Simulation summary

[r2SCAN] GdHS(11-22) (P-6m2): surface energy per unit area = 1.11 J/m^2